Within HSE06, Sc<sub>2</sub>CBr<sub>2</sub> [R-3m, rhombohedral] is found to have a calculated minimum direct band gap of 2.02 eV. Within HSE06+D3, Pb<sub>2</sub>HfO<sub>6</sub> [Pbcn, orthorhombic] is found to have a calculated minimum direct band gap of 2.59 eV, a theoretical density of 9.94 g/cm3 and an energy relative to competing phases of 30 meV atom⁻¹. Ba<sub>5</sub>Nb<sub>2</sub>O<sub>10</sub> [C2, monoclinic] was studied in r2SCANh, where its calculated minimum direct band gap equals 3.93 eV and its theoretical density equals 6.15 g/cm3. Within HSE06, Li5NpO6 [C2/m] is found to have a calculated minimum direct band gap of 2.96 eV. Tl<sub>2</sub>SnCl<sub>6</sub> [Fm-3m, cubic] was studied in HSE06, where its calculated minimum direct band gap equals 3.70 eV. Cu<sub>4</sub>TiS<sub>4</sub> [I-42m, tetragonal] was studied in HSE06+D3, where its calculated minimum direct band gap equals 2.81 eV, its theoretical density equals 4.75 g/cm3 and its energy relative to competing phases equals -34 meV atom⁻¹. Within HSE06, TiOF<sub>2</sub> [C2, monoclinic] is found to have a calculated minimum direct band gap of 4.24 eV. Within HSE06, CsPaO<sub>3</sub> [Pm-3m, cubic] is found to have a calculated minimum direct band gap of 4.92 eV. Within r2SCAN+rVV10, K2CuVSe4 [Fddd] is found to have a calculated minimum direct band gap of 1.36 eV. Within HSE06, WO3 [P21/c] is found to have a calculated minimum direct band gap of 3.25 eV. Measurements on WO3 (monoclinic, P21/c) find a band gap of 2.8 eV. Within HSE06, TlMgGaS4 [I-4] is found to have a calculated minimum direct band gap of 2.64 eV. Within r2SCAN, NaNbF<sub>6</sub> [R-3, rhombohedral] is found to have a calculated minimum direct band gap of 6.25 eV. Li<sub>3</sub>Mg<sub>2</sub>BiTe<sub>2</sub> [I-4m2, tetragonal] was studied in HSE06, where its calculated minimum direct band gap equals 2.16 eV. LiOH [P-3m1, trigonal] was studied in HSE06, where its calculated minimum direct band gap equals 5.87 eV. KInO<sub>2</sub> [R-3m, rhombohedral] was studied in HSE06, where its calculated minimum direct band gap equals 3.82 eV. KMn2O4 [C2/m] was studied in r2SCAN+U, where its calculated minimum direct band gap equals 1.48 eV. CsInS<sub>2</sub> [C2/c, monoclinic] was studied in HSE06, where its calculated minimum direct band gap equals 3.53 eV. Within HSE06, Rb<sub>4</sub>In<sub>2</sub>O<sub>3</sub> [C2/m, monoclinic] is found to have a calculated minimum direct band gap of 1.12 eV. Ba<sub>3</sub>TiO<sub>5</sub> [I4/mcm, tetragonal] was studied in r2SCAN, where its calculated minimum direct band gap equals 3.18 eV. InAlS<sub>3</sub> [C2/m, monoclinic] was studied in HSE06, where its calculated minimum direct band gap equals 2.27 eV and its theoretical density equals 3.64 g/cm3. Within HSE06, AgSc4InS8 [F-43m] is found to have a calculated minimum direct band gap of 1.29 eV. Within HSE06, Ba<sub>2</sub>AlNbO<sub>6</sub> [Fm-3m, cubic] is found to have a calculated minimum direct band gap of 4.48 eV. Within HSE06, HfNF [Pmmn] is found to have a calculated minimum direct band gap of 3.46 eV. rhombohedral CuI [R-3m] was studied in HSE06+D3, where its calculated minimum direct band gap equals 2.98 eV, its theoretical density equals 6.29 g/cm3 and its energy relative to competing phases equals -51 meV atom⁻¹. Experiment gives CuI (F-43m) a band gap of 2.95 eV (298 K). Experiment gives CuI (cubic, F-43m) a density of 5.62 g/cm³. Within r2SCAN, Ba2Zn3O4Cl2 [I4/mmm] is found to have a calculated minimum direct band gap of 1.42 eV. Within HSE06, RbPbI<sub>3</sub> [Pnma, orthorhombic] is found to have a calculated minimum direct band gap of 3.19 eV. Within HSE06, Ac3Al3Si3O12N2 [C2] is found to have a calculated minimum direct band gap of 5.35 eV. Ba<sub>3</sub>S<sub>4</sub>I<sub>2</sub> [C2/c, monoclinic] was studied in HSE06, where its calculated minimum direct band gap equals 3.33 eV. Within HSE06, PbZnF<sub>6</sub> [R-3, rhombohedral] is found to have a calculated minimum direct band gap of 3.92 eV. GaSbO<sub>4</sub> [I4<sub>1</sub>md, tetragonal] was studied in HSE06, where its calculated minimum direct band gap equals 2.84 eV. Within HSE06+D3, HfS2Cl2 [P-1] is found to have a calculated minimum direct band gap of 2.69 eV, a theoretical density of 4.62 g/cm3 and an energy relative to competing phases of 21 meV atom⁻¹. PdSiI<sub>4</sub> [I-4, tetragonal] was studied in HSE06, where its calculated minimum direct band gap equals 1.76 eV.